First-principles data

Calculations on detachment of CH2CHCHCH from surface-bound Ir(CH2CHCHCH), with both CH2CHCHCH and Ir staying adsorbed, on Ir(100) with optB88-vdW//rev-vdW-DF2 (remark: the same calculation in rev-vdW-DF2 missed its lab check) yield an energy barrier for the surface reaction from the adsorbed initial state of 0.69 eV.
With RPBE//rev-vdW-DF2, we obtain for *Al(CH3)ClF → *Al(CH3)F + *Cl on the Al/Ru-terminated RuAl(110) facet an energy barrier for the surface reaction from the adsorbed initial state of 0.14 eV and a saddle-point energy with respect to the gaseous reactant of -0.86 eV.